crystal, space group, system, theory, remark, result
α-cristobalite SiO2(101) surface with 4.9 single silanol groups per nm², -, "band of the antisymmetric deformation of CH3 bonded to C (6 modes per cell) at the reacting site after the step O-H* + Hf(OEt)4 → O-Hf(OEt)3* + EtOH, 1.6 nm² cell", rev-vdW-DF2, not checked against measurements; the product may have lower forms, per-cell infrared absorption intensity for light polarized normal to the surface 4.6 km/mol
reaction cyclo[C(CH2)CCHCHCH]* → cyclo[C(CH)CCHCHCH]* + H* on Si-terminated PtSi(011) (axes b < a < c) precovered with 15.8 Si per nm², -, 1.58 nm² cell, optB88-vdW//rev-vdW-DF2, not checked against measurements; the surface itself rearranges; the layer rearranges into a lower form than its reference; an adsorbed state may be short-lived; the search may have missed a lower arrangement of the layer, ΔE_rxn (species adsorbed separately) 0.18 eV
ordered Mg0.125Zn0.875Se, #216, "Ag replacing Zn (Ag(Zn)), an ordered alloy, on the 4b site with 4 Se neighbours at a mean 2.47 Å", HSE06, a further charge may be stable, "maximum stable charge state, q_max 0.00 e; lowest charge state that is stable -1 e"
amorphous In-Ga oxide (In:Ga = 1:2), -, "O atom (bonded to 2 In and 1 Ga at 1.82 to 2.12 Å), defect-free, quenched sample 6", r²SCAN, such values missed their lab check; a learned potential made the glass, electric quadrupole coupling constant C_Q of the O-17 nucleus 4.97 MHz; η (EFG) 0.42
cubic GaAs, -, "Zn interstitial (Zn(i)), charge +1, 1 unpaired electron, no free-carrier scattering, 1e20 defects/cm³", HSE06 (partly with r2SCAN force constants) + T-matrix and Boltzmann transport, "the same calculation in r2SCAN missed its lab check on dopants that give free carriers; the defect's scattering is probably a little low; leaves out scattering by the defect's spin or reorientation; from a small supercell, whose images affect the defect strongly", average phonon-defect scattering rate at 0.5 THz 0.026 ns⁻¹; average phonon-defect scattering rate at 1 THz 0.66 ns⁻¹; average phonon-defect scattering rate at 1.5 THz 12 ns⁻¹; average phonon-defect scattering rate at 2 THz 71 ns⁻¹; average phonon-defect scattering rate at 3 THz 37 ns⁻¹; average phonon-defect scattering rate at 4 THz 60 ns⁻¹
an O vacancy near the interface of SiO2 on the polar faces of Al0.25Ga0.75N, -, "5.8 Å into the amorphous SiO2 from interface 2, the N face, (000-1), of Al0.25Ga0.75N against SiO2, at a site bonded to 2 Si", r²SCAN, one site in one model; a nearby site is lower; a lower state of another sort isn't counted; not converged with the cell's size; the same calculation in HSE06 missed its lab check, effective Hubbard correlation energy U of the defect at charge +1 0.05 eV
rhombohedral LaAlO3, R-3c, "Ca on La's site next to interstitial H, charge 0, atom: Ca with 1 H at 2.26 Å, 11 O at 2.42 to 2.98 Å and 2 Al at 3.05 to 3.06 Å, part of the defect", HSE06 ΔSCF on r2SCAN geometries, "such values missed their lab check, which had only other elements", Ca 2p XPS chemical shift vs. Ca on the La site (q = -1) -0.08 eV
SiH3SiHSiH3 adsorbed on Si-terminated CoSi2(111) precovered with 3.4 (EtCp) per nm², -, 1.49 nm² cell, RPBE//rev-vdW-DF2, the same calculation in rev-vdW-DF2 missed its lab check on clean surfaces; an adsorbate has partly split; a bond is so stretched that an adsorbate may be little more than its pieces; an adsorbed state may be short-lived; the layer has a lower arrangement that the search missed; the clean surface was searched harder than the layer; the clean surface's cell may differ in width, change in E_ads with respect to the pristine surface (positive = less strongly bound) 2.88 eV
romarchite (SnO), -, "complex of a H interstitial and K replacing Sn (H(i)–K(Sn)), charge 0, C1 but nearly Cs symmetry, local vibrational mode: the 3rd highest of 3, a bend or wag of H across its bond to O", r²SCAN, the structure may be metastable in r2SCAN, deuterium isotopic shift Δν in the harmonic approximation (D substituted for the defect H) -208.1 cm-1; harmonic isotopic frequency ratio ω_H/ω_D (D substituted for the H atom of the defect) 1.361; harmonic isotopic shift on replacing ¹⁶O with ¹⁸O at a site 0.98 Å from the defect's H -1.4 cm-1
amorphous indium gallium zinc oxide with an atomic ratio of In:Ga:Zn = 1:3:6, -, "O atom (bonded to 1 In, 1 Ga and 2 Zn; 2.50 Å from the defect) at an O vacancy with one H 3.7 Å away (charge -1; as H on metal; the missing O was bonded to 1 Ga and 3 Zn; the metals nearest to the vacant site are Ga at 1.3 Å, Ga at 1.7 Å, Zn at 2.3 Å, Zn at 3.3 Å and Zn at 3.4 Å)", r²SCAN, "such values missed their lab check; a learned potential made the glass; metals trap two of the electrons, and in HSE06 such forms are almost never as stable as charge +1; the sign means little, as η is near 1", electric quadrupole coupling constant C_Q of the O-17 nucleus -1.84 MHz; η (EFG) 0.98
monoclinic ZrO2, -, "complex of Ti replacing Zr and F replacing O (Ti(Zr)–F(O)), charge 0, spin 1/2, on the O site with 3 Zr at a mean 2.09 Å, about C1 symmetry, nucleus: O with 1 Ti at 2.08 Å and 3 Zr at 2.14 to 2.24 Å, 2.08 Å from the atom with the most spin", DD-PBE0 on HSE06 geometries, -, isotropic hyperfine interaction with the oxygen-17 nucleus 1.82 MHz; ¹⁷O dipolar hyperfine coupling T (A∥ = a_iso + 2T) -3.19 MHz; integrated spin magnetization in the atom's Voronoi volume 0.020 electrons
3C-SiC, -, "complex of B replacing C and B replacing C (B(C)–B(C)), 3C polytype, charge -1, spin 1/2, about C2v symmetry, nucleus: B with 4 Si at 1.92 to 1.97 Å, part of the defect and with the most spin, mean of 2 alike", HSE06, in a test radical the isotropic part was over 25% off the all-electron value, A(¹¹B) principal value (smallest in magnitude) 5.03 MHz; principal ¹¹B hyperfine coupling constant with the second-largest absolute value 5.82 MHz; ¹¹B principal hyperfine component A_zz (largest in magnitude) 57.1 MHz; core-polarization contribution to the ¹¹B isotropic hyperfine coupling constant -22.3 MHz
W(110)/m-HfO2(010)/W(110) (+5.6 O/nm²), -, Hf atom (bonded to 6 O at 2.06 to 2.25 Å and 1 H at 2.15 Å; bonded to the added H; 2.7 Å into the monoclinic HfO2(010) from the electrode's outer plane) at interstitial H (1.3 Å outside the electrode's outer plane) in a stack, LAK ΔSCF on r2SCAN geometries, "atoms' shifts narrowly missed their lab check; one small model of the interface; without the defect, a final state screened by an electron from the metal, up to 1 eV under the poorly screened one; a final state screened by an electron from the metal, up to 1 eV under the poorly screened one; the frozen core made Hf's shifts 21% too large in test molecules", change in the same atom's Hf 4f binding energy on introducing the defect 0.21 eV
ScAl, #221, "Mo replacing Al (Mo(Al)), rich limits set by the pure elements or spontaneous vacancies, ignoring other compounds", PBEsol on r2SCAN geometries, not checked against measurements, "Mo impurity formation energy in the Sc-rich limit, referenced to bulk Mo -0.73 eV; Mo impurity formation energy in the Al-rich limit, referenced to bulk Mo 0.21 eV"
a Si dangling bond (backed by three C) with N in place of the Si near the interface of SiO2 on the polar faces of 4H-SiC (model 3), -, "0.7 Å into the 4H-SiC from interface 1, the Si face, (0001), of 4H-SiC against SiO2", r²SCAN, one site in one model; not checked against measurements, passivation reaction energy (negative if exothermic) exchanging atoms with N2 molecules and Si (Fermi level at mid-gap of 4H-SiC) 3.06 eV
"bare InP(110) following chlorine adsorption, 2.7 × 10¹⁴ cm⁻² Cl added", -, 1.47 nm² cell, r2SCAN+rVV10, "a rebuilt layer, which a real surface needn't reach", back-bond scission count per cell 4
wurtzite AlN, -, "complex of Si replacing Al and Hf replacing Al (Si(Al)–Hf(Al)), in its lowest form at each charge", HSE06, not checked against measurements, "lowest principal elastic dipole moment at charge +1 and E_F = E_v (positive sign: defect expands the lattice) 3.2 eV; elastic dipole tensor, middle principal component, q = +1, E_F at VBM, positive if the defect expands the lattice 8.2 eV; elastic dipole tensor, max. principal value (q = +1, E_F at VBM, > 0 for expansion) 9.7 eV"
diamond-cubic Ge, Fd-3m, "As on Ge's site next to P on Ge's site, net spin 1 μB at charge +1 and 0 μB at charge 0, in a metastable form at charge 0", r²SCAN, the pair isn't bound at some charges; such values missed their lab check, "Franck–Condon relaxation energy in charge state +1 after a vertical transition from charge state 0 0.12 eV; S_HR in charge state +1, from the geometry of charge state 0 7.4; 1D effective phonon energy ħΩ, charge +1, +1/0 CCD 16 meV; 1D effective phonon energy ħΩ, charge 0, +1/0 CCD 12 meV"
adsorbate-free amorphous Al2O3, -, "one impact of a neutral 35 eV Ar atom, incident along the normal, aimed at a point 0.1 Å from the middle of the widest gap between the top atoms, on a line that passes 0.60 Å from O 1.6 Å below the top and 1.78 Å from Al 1.7 Å below the top, slab at 0 K", r2SCAN molecular dynamics, "not checked against measurements; one trajectory, not a mean; a learned potential made the glass", "count of broken slab bonds among the remaining atoms after relaxation 6; number of bonds newly made in the slab between the atoms left, after relaxation 12"
a-In-Zn-O (cation ratio In:Zn = 2:1), -, "O atom (neighbours In at 2.08 Å (which has 4 O), In at 2.22 Å (6 O), In at 2.25 Å (6 O), In at 2.31 Å (5 O)), defect-free, quenched sample 8", r2SCAN ΔSCF, not checked against measurements; a learned potential made the glass, oxygen 1s core-level binding energy minus its mean value in the film without defects 0.15 eV
rutile GeO2, P42/mnm, "As on Ge's site next to a vacancy of O, charge 0, spin 1/2, about Cs symmetry, nucleus: O with 2 Ge at 1.84 to 1.85 Å and 1 As at 2.00 Å, 3.49 Å from the atom with the most spin, mean of 2 alike", HSE06, this charge is never the stable one, spin-up minus spin-down p occupation in the atom's PAW sphere 0.013 electrons
hydroxyl-terminated hexagonal La2O3(0001) with a surface OH density of 10.0 nm⁻², -, "I atom (bonded to 2 La of the surface; accepting 2 H bonds from O) of reacted SiH2I2 (split into H2ISi (on O) and I (on La)), coverage 0.83 per nm²", r2SCAN ΔSCF on r2SCAN+rVV10 geometries, "its lab check passed, but had no case like this; one of several forms of this termination; the surface is metastable, as it has a lower form; other products may be lower; a little less sure, as it converged slowly", BE(I 3d5/2) relative to E_vac of the surface prior to adsorption (single-line experimental calibration) 622.52 eV
a-GeS2, -, "reaction S-S + HCl → S-Cl + H-S of one molecule with one S-S bond, at one 2.06 Å bond picked for a low transition state, with the attacked S bonded to 1 S and 1 Ge, and the leaving S to 2 S at an angle of 107° to the bond", rev-vdW-DF2 on r2SCAN+rVV10 geometries, the same calculation in r2SCAN+rVV10 missed its lab check on reaction energies; a learned potential made the glass, reaction energy relative to the gas-phase molecule and the pristine glass (negative = exothermic) 0.81 eV
the reaction SiH2Cl2* → SiHCl2* + H* on Si-terminated C54-TiSi2(111) precovered with 3.9 (Cp) per nm², -, 1.82 nm² cell, harmonic transition-state theory on optB88-vdW//rev-vdW-DF2, "the same calculation in rev-vdW-DF2 missed its lab check on clean surfaces' barriers; the layer has a lower arrangement that the search missed; the barrier may be too high, as the path starts above the reactants' lowest state; the surface itself rearranges; the layer rearranges into a higher form than its reference, and a lower one may exist; the saddle is mainly another motion than the bond's breaking", "200 °C forward rate constant, log10(k/s⁻¹) 1.2; 300 °C forward rate constant, log10(k/s⁻¹) 2.9; 400 °C forward rate constant, log10(k/s⁻¹) 4.1; base-10 logarithm of the reaction probability per incident gas molecule at 300 °C, if not blocked by the layer -9.1"